Calculated properties

LiVN2 (I-42d), neutral V-on-Li antisite, 40-atom cell, from the pure elements by r²SCAN+rVV10 -> defect formation enthalpy ΔHf 0.2 eV
Au (Fm-3m), (11-20) surface, 10.3 Å film by DFT-PBEsol -> average nearest-neighbor distance 2.809 Å, film thickness t from the outermost nuclear positions 8.443 Å, separation of the closest pair of atoms 2.797 Å
VBiO3 (Pnma), (100) surface, 8.4 Å film by LDA+U -> ionization energy 5.0 eV
monoclinic Na2Be5Zn3P6 (Cm) by DFT-PBEsol -> D_calc 3.117 g/cm^3, average nearest-neighbor distance 2.286 Å, lattice parameter a 20.23 Å, cell length b 3.804 Å, c-axis lattice parameter 6.585 Å, conventional-cell β 96.03 deg
rhombohedral PtN2O2 (R-3m), point defect Ag_Pt, 1-in-7 replacement by hybrid DFT (HSE06) -> calculated largest energy gap near the Fermi level 1.447 eV, calculated gap between the highest occupied and lowest unoccupied levels 0.000 eV, M_tot per cell 2.999 μ_B, largest local magnetic moment (spin contribution) 0.685 μ_B
trigonal Co6NiGe4 (P3m1) by DFT-PBEsol -> mean density of states in a window of roughly ±0.4 eV centred on EF 1.056 states/eV per atom, DOS spin polarization near EF -29.90 %, largest local magnetic moment (spin contribution) 1.037 μ_B
hexagonal SnGe2C (P-6m2), neutral point defect V_Ge (next to 1 C), periodic cell with 32 atoms by DFT (LDA) (remark: doubtful: the moment doesn't fit the electron count, so bands are partly filled on this k-mesh) -> M_tot per cell 0.740 μ_B, largest local magnetic moment (spin contribution) 0.203 μ_B
rhombohedral MgNi4P2 (R-3m) by PBEsol+DMFT -> largest long-lived d-shell local moment in the paramagnetic state 0.065 μ_B, largest instantaneous d-shell moment m_inst 0.986 μ_B, mass enhancement factor 1.266
TaSnS3Se (P3m1) by rVV10 (remark: doubtful) -> mean density of states in a window of roughly ±0.4 eV centred on EF 0.338 states/eV per atom
orthorhombic Ga2Al2P3As (Cmm2), neutral point defect P_As, supercell size: 32 atoms, reference: pure elements by WC (remark: doubtful: it includes the strain energy of another functional's geometry) -> defect formation enthalpy ΔHf -0.3 eV
rhombohedral MgZnTi2O6 (R3) by vdW-DF3-opt1 -> volume 10 Å^3/atom
orthorhombic Sc2Zn3In3 (Pmmm) by DFT-PBEsol -> mean density of states in a window of roughly ±0.4 eV centred on EF 0.479 states/eV per atom